{"compound": "PdF3", "space_group": "P321, No. 150", "system": "copper on the palladium site (Cu_Pd) (site 1 of 2), 1-in-9 replacement", "method": "DFT (PBEsol)", "remark": "doubtful: two programs disagree under PBEsol", "net spin magnetic moment per cell [μB]": 1.793, "maximum atom-resolved spin moment [μB]": 0.513}
{"compound": "InGaSeTe", "system": "iodine on the selenium site (I_Se) in a sheet, 1-in-9 replacement", "method": "r2SCAN+D3(BJ)-ATM", "remark": "doubtful", "net spin magnetic moment per cell [μB]": 0.000, "maximum atom-resolved spin moment [μB]": 0.000}